Calculated properties

amorphous HfO$_{2}$ with 6.7 OH per 100 Å² of surface, HfCl4 adsorbed on a full inhibitor layer of trimethoxy(phenyl)silane (bound by SiPh(OMe)3 + H* → SiC8H11O2* + CH4O; 2.5 per nm²), less one molecule per cell,, 1.19 nm² cell
functional: transition-state theory on r2SCAN+rVV10
remark: not checked against measurements; one patch of a glass that a learned potential made; the reference layer relaxed to a lower form; with estimated vibrations
molecular desorption activation energy from the local Arrhenius slope at 250 °C: 2.53 eV
lg(A/s⁻¹) for desorption of the undissociated molecule, T = 250 °C: 18.3
log10[k$_{des}$,mol (s⁻¹)] at 150 °C: -11.8
log10[k$_{des}$,mol (s⁻¹)] at 250 °C: -6.0
log10[k$_{des}$,mol (s⁻¹)] at 350 °C: -2.1

a 3-atom Co cluster on θ-TaN(0001), with a full layer of NH in the places of the next N, lowest form found, unreacted with the surface
functional: r2SCAN+rVV10
remark: this method missed its lab check; the program warned about an electronic state; the slab's magnetism may be an artefact; an idealized termination
per-atom dissociation energy of the supported cluster into isolated adatoms: 0.21 eV
E$_{b}$/n relative to isolated gas-phase atoms (positive = bound): 3.17 eV

gaseous GeMe2(NH2)2⁺, doublet, cation of: diaminodimethylgermane
functional: ωB97X-D3(BJ)
central atom–ligand distance d(Ge–C): 1.912 angstrom
central atom–ligand distance d(Ge–N): 1.877 angstrom
angle between two Ge–C bonds: 124 °
θ_C-Ge-N: 110 °
angle between two Ge–N bonds: 84 °

initially bare TiN(100), then modified (added F: 22.4 per nm²), recoil ejection of F from the surface, kick along the outward normal to the F atom, which has 1 F-Ti bond to the surface and is outermost, 0.71 nm² cell at 0 K, one trajectory after a recoil of 5.929 eV
functional: r2SCAN molecular dynamics
pull-back force on F at 7.34 fs: 4.19 eV/Å
pull-back force on F at 16.66 fs: 2.89 eV/Å
pull-back force on F at 29.38 fs: 1.39 eV/Å
pull-back force on F at 42.86 fs: 0.53 eV/Å
pull-back force on F at 59.7 fs: 0.20 eV/Å

atomic oxygen adsorbed on a freestanding monolayer of gray arsenic
functional: r2SCAN+rVV10
ground-state charge for electron chemical potential at midgap: 0.00 e

Pca2_1 Hf$_{0.5}$Zr$_{0.5}$O$_{2}$(111) ferroelectric capacitor with Rh(111) electrodes under short-circuit boundary conditions, 6 cation planes thick, ordered alloy, fcc Rh strained to fit the film, abrupt single-domain model, polarization counted from cubic fluorite
functional: r2SCAN+rVV10
remark: not checked against measurements
zero-field OOP polarization of the mid-film geometry (ref. cubic fluorite): 33.4 μC/cm²
electric displacement at the centre of the film: 33.7 μC/cm²
out-of-plane strain ε$_{zz}$ in the middle of the film (vs. bulk at the same in-plane lattice constants): 0.0 %
average out-of-plane polar cation–anion displacement in the bulk: 0.17 angstrom

Bi-substituted 3C-SiC (F-43m) at a doping level of 3.0×10²¹ atoms/cm³ (6.25% of C lattice positions), periodic array of neutral dopants, at the undoped r2SCAN lattice, no spin-orbit coupling
functional: TASK on r2SCAN geometries
remark: the same calculation in HSE06 missed its lab check
optical effective mass for the same electron doping modeled by a rigid Fermi-level shift in the undoped host: 0.385 m₀
unscreened intraband plasma energy ħω_p of the dopant-free host with the Fermi level rigidly shifted to the same electron density: 3.29 eV

TiC (Fm-3m), randomly placed H atoms on C sites, 12.0 per 100 lattice sites, or 24% of the C sites
functional: GGA-PBEsol
shortest H–H distance: 2.88 angstrom
shortest H–C distance: 2.89 angstrom
shortest H–Ti distance: 2.04 angstrom
shortest C–C distance: 2.98 angstrom
shortest C–Ti distance: 2.01 angstrom
shortest Ti–Ti distance: 2.85 angstrom

gaseous AuMe(CNMe)⁻, doublet, anion of: methyl(methyl isocyanide)gold
functional: ωB97X-D3(BJ)
zero-point energy E$_{ZP}$: 2.193 eV

amorphous phase of In-Ga-Zn-O with 2:1:3 cation stoichiometry, Zn atom (bonded to 5 O; 2.26 Å from the defect) at interstitial H (charge +1; as a hydroxyl; nearest metals Zn at 2.3 Å, Zn at 2.4 Å, Ga at 2.5 Å, In at 2.9 Å and In at 2.9 Å)
functional: r²SCAN
remark: such values missed their lab check; a learned potential made the glass
⁶⁷Zn C_Q: 22.7 MHz
EFG tensor asymmetry: 0.45

gaseous GaMe(Me-amd), name: (N,N'-dimethylacetamidinato)(methyl)gallium
functional: ωB97M-V//ωB97X-D3(BJ)
weight of Ga-centered 4p orbitals in the relaxed anion's excess-electron orbital: 36 %
weight of Ga-centered 4s orbitals in the relaxed anion's excess-electron orbital: 32 %
weight of C-centered 2p orbitals in the relaxed anion's excess-electron orbital: 17 %
proportion of the added electron's orbital lying outside the occupied shells of the free atoms at the optimized anion geometry: 5 %
root-mean-square (RMS) radius of the orbital occupied by the extra electron in the geometry-optimized anion: 2.1 angstrom

N(CH$_{3}$)$_{2}$-covered Si-terminated IrSi(011) (cell axes b < a < c), 1.57 nm² cell
functional: rev-vdW-DF2
remark: not checked against measurements; a forced packing, past saturation
mean formation energy per adsorbate at 5.7 per nm², referenced to CH$_{4}$(g), NH$_{3}$(g) and H$_{2}$(g): 1.29 eV

aqueous [Mn(C2H7NO)(H2O)4]²⁺, octahedral, sextet, ligand bound by 1 alcohol OH and 1 amine N, protonated at coordinated alcohol O; ligand, in any protonation state: ethanolamine
functional: B3LYP-D4/C-PCM with no outer waters
O–H bond length for the most positively charged H: 0.971 angstrom
ZPE correction: 515.2 kJ mol⁻¹
ligancy of Mn: 6

clean Ge(001)-2x1, reaction S (adatom) + Ge (top layer) → S (top layer) + Ge (adatom) (incorporation of an adatom), 2.56 nm² cell
functional: rev-vdW-DF2//r2SCAN+rVV10
remark: not checked against measurements
ΔE$_{inc}$ (negative if favourable): -0.24 eV

reaction Mo(CH2CHCH2)Cp(CO)2* → MoCp(CO)2* + CH2CHCH2* on Mo(110) precovered with 1.7 CH2CHCH2 per nm², 1.75 nm² cell
functional: r2SCAN+rVV10//rev-vdW-DF2
remark: the same calculation in rev-vdW-DF2 missed its lab check on clean surfaces' barriers
transition-state energy relative to the gas-phase reactant: -5.02 eV

amorphous TiO$_{2}$ with 4.1 OH per 100 Å² of surface, reaction O-H* + Ru(tmm)(CO)3 → O-Ru(CO)3(tmm·H)* (Ru(tmm)(CO)3 = tricarbonyl(trimethylenemethane)ruthenium) at a full inhibitor layer of aniline (bound by aniline + OH* → C6H6N* + H2O; 2.7 per nm²), 1.46 nm² cell
functional: HSE06-D3(BJ)//r2SCAN+rVV10
remark: not checked against measurements; an unconfirmed saddle; one patch of a glass that a learned potential made
energy of the transition state with respect to the separated reactants: 0.77 eV
E$_{a}$ from the adsorbed state: 1.74 eV
shift of the transition-state energy by the inhibitor, inhibited less uninhibited surface, each at its best site: 0.55 eV

the gas-phase dissociative ionization e⁻ + ZnMe(NMe2) → Zn(NMe2) + CH3⁺ + 2 e⁻
functional: r2SCAN-D4//ωB97X-D3(BJ)
remark: not checked against measurements
thermochemical onset at 0 K: 13.16 eV

COOH adsorbed on Ru(0001) already carrying 9.8 CO adsorbates per square nanometre, 1.02 nm² cell
functional: rev-vdW-DF2
sum of net atomic Bader charges over the adsorbate: -0.34 e
Δφ on adsorption: -0.39 eV
highest harmonic vibrational frequency of the adsorbate: 3489 1/cm

a-InGaZnO$_{4}$ obtained at a quenching rate of 270 K ps⁻¹, Zn atom (bonded to 3 O; to 4 O without the defect; 3.97 Å from the defect) at interstitial H (charge -1; as a hydroxyl; nearest metals Zn at 2.5 Å, Ga at 2.8 Å, In at 2.9 Å, Zn at 3.0 Å and Ga at 3.1 Å)
functional: r²SCAN
remark: such values missed their lab check; a learned potential made the glass; metals trap two of the electrons, and in HSE06 such forms are almost never as stable as charge +1; includes a lasting rearrangement of the glass
⁶⁷Zn C_Q: 41.6 MHz
EFG tensor asymmetry: 0.47

glassy Si$_{2}$N$_{2}$O, reaction Si-O + NH3 → Si-NH2 + H-O of one molecule with one Si-O bond, at one 1.67 Å bond picked for a low product, with the attacked Si bonded to 2 O and 2 N, and the leaving O to 2 Si at an angle of 89° to the bond
functional: PBE0-D3(BJ) on r2SCAN+rVV10 geometries
remark: a learned potential made the glass; a higher saddle may lie on the way
calculated E$_{g}$(Γ) at the transition state: 4.98 eV

a shorted capacitor of wurtzite AlN (0001) between Rh(111) electrodes, 8 cation planes thick, fcc Rh strained to fit the film, abrupt single-domain model
functional: RPBE on r2SCAN+rVV10 geometries
remark: not checked against measurements
out-of-plane electric field E$_{z}$ inside the film (negative if antiparallel to P): -0.3 MV/cm

isolated neutral Ga–Y atom pair, lowest electronic state found, relative to the separate atoms
functional: scalar-relativistic Hartree-Fock
remark: not checked against measurements
pair interaction energy at an interatomic distance of 2.2 Å: 1.227 eV
pair interaction energy at an interatomic distance of 2.4 Å: 0.102 eV

alpha-quartz SiO2 (P3221), Al on Si's site next to As on Si's site, charge -1, spin 1/2, about C1 symmetry, nucleus: Si with 4 O at 1.61 to 1.62 Å, 3.12 Å from the atom with the most spin
functional: HSE
remark: this charge is never the stable one; the isotropic part lacks core polarization
smallest-magnitude principal value of the ²⁹Si hyperfine tensor: 0.09 MHz
intermediate-magnitude principal value of the ²⁹Si hyperfine tensor: 4.71 MHz
²⁹Si A-tensor eigenvalue of greatest magnitude: 5.23 MHz

missing O atom with Cl added, near the boundary of amorphous SiO$_{2}$ on amorphous InGaZnO$_{4}$, 3.3 Å into the amorphous InGaZnO4 from interface 1
functional: HSE
remark: one site in one model; includes a wider rearrangement of the stack; not checked against measurements
energy required to remove the Cl atom to a free neutral atom at fixed defect charge +1: 2.45 eV

silicon, Pt$_{Si}$-F$_{i}$ associate, charge +1, Cs but nearly C3v symmetry, atom: the defect's F, with 1 Si as neighbours
functional: r²SCAN
remark: further local modes may be missing
largest principal self-force constant with all other atoms frozen: 28.3 eV/Å²
on-site IFC (intermediate axis, other atoms fixed): 1.12 eV/Å²
smallest eigenvalue of the on-site force-constant matrix with all other atoms held fixed: 1.09 eV/Å²

tantalum (Im$\bar{3}$m), Cl$_{i}$ defect, most stable site, Cl next to 6 Ta, Cl taken from HCl with release of H2
functional: r2SCAN+rVV10 on rescaled r2SCAN geometries
remark: not checked against measurements
solution energy without ZPE correction: 2.25 eV
ΔE$_{sol}$ (with r2SCAN ZPE correction): 2.27 eV

clean Ge(100)-p(2×2) with buckled dimers, etch step (*Ge)2(*GeF)GeF → (*Ge)2GeF2 + *Ge (F moving from its neighbour; once the site has reacted with 1 F2), 1.28 nm² cell
functional: HSE06-D3(BJ)//r2SCAN+rVV10
remark: r2SCAN+rVV10 missed its lab check on barriers
activation energy barrier: 1.50 eV
barrier height for the reverse reaction: 0.36 eV

hydrogenated amorphous silicon, with 10% H (modelled as H12Si108), reaction Si-H + HF → Si-F + H2 of one molecule with one Si-H bond, mean over 3 typical bonds
functional: r2SCAN+rVV10
remark: this method missed its lab check on reaction energies; a learned potential made the glass; some cells of the glass have a lower form
energy change on reaction (starting from the free gas and the empty glass, by-product lost to the gas phase, negative if energetically favoured): -1.00 eV

clean Si(001)-2×1, with one Ga atom in the nearest like top site that isn't bonded to the site, reaction AsH3(g) → AsH2* + H* (dissociative adsorption) at the two atoms of one dimer (bare Si and bare Si), 2.36 nm² cell
functional: transition-state theory on HSE06-D3(BJ)//r2SCAN+rVV10
remark: r2SCAN+rVV10 missed its lab check on barriers
log10 of the reaction rate per free site in s⁻¹ from the gas at 1 Torr and 800 °C: 4.5
log10 of the reaction rate per free site in s⁻¹ from the gas at 1 Torr and 1000 °C: 4.3
base-10 logarithm of the rate constant (s⁻¹) at 400 °C, with the adsorbed state as the initial state: 8.6
base-10 logarithm of the rate constant (s⁻¹) at 600 °C, with the adsorbed state as the initial state: 9.5
base-10 logarithm of the rate constant (s⁻¹) at 800 °C, with the adsorbed state as the initial state: 10.1
base-10 logarithm of the rate constant (s⁻¹) at 1000 °C, with the adsorbed state as the initial state: 10.5

an isolated pair of neutral Cd and Lu atoms, lowest electronic state found
functional: scalar-relativistic r2SCAN
highest occupied one-electron energy level at an internuclear separation of 2.6 Å: -3.50 eV
highest occupied one-electron energy level at an internuclear separation of 2.8 Å: -3.36 eV

the reaction CuCl* → Cu* + Cl* on Al-terminated θ-CuAl2(001) precovered with 3.4 CH3CH(CH2)CH3 per nm², 1.46 nm² cell
functional: harmonic transition-state theory on r2SCAN+rVV10//rev-vdW-DF2
remark: the same calculation in rev-vdW-DF2 missed its lab check on clean surfaces' barriers; the surface itself rearranges; the layer rearranges into a higher form than its reference, and a lower one may exist; no saddle, as the path falls straight to the products
base-10 logarithm of the forward reaction rate constant in s⁻¹ at 200 °C: 10.7
base-10 logarithm of the forward reaction rate constant in s⁻¹ at 300 °C: 11.0
base-10 logarithm of the forward reaction rate constant in s⁻¹ at 400 °C: 11.1
log10 of the site-normalized backward rate constant in s⁻¹ at unit coverages, 300 °C: 5.6
log10 of the probability of reaction per impinging gas molecule at 300 °C, provided the layer does not block it: 0.0

the reaction C2H5* → CH3CH* + H* on Co/Si-terminated CoSi(100)
functional: harmonic transition-state theory on rev-vdW-DF2
remark: this method missed its lab check on barriers
base-10 logarithm of the forward reaction rate constant in s⁻¹ at 200 °C: 8.8
base-10 logarithm of the forward reaction rate constant in s⁻¹ at 300 °C: 9.6
base-10 logarithm of the forward reaction rate constant in s⁻¹ at 400 °C: 10.1
log10 of the site-normalized backward rate constant in s⁻¹ at unit coverages, 300 °C: 11.9